MS-B86bl gives a neutral vacant O site (Va_{O}) (site 1 of 3) in Sr2ZrTaO6 (space group P-1, no. 2) (30-atom supercell, referenced to the pure elements) (remark: doubtful: it includes the strain energy of another functional's geometry) a formation energy E_f of 6.2 eV.
DFT-r2SCAN gives Cd4Zn3SeS6 (space group C2, no. 5) (far configuration) a theoretical widest gap in the density of states around E_F of 1.685 eV and a theoretical E_LUMO − E_HOMO of 1.685 eV.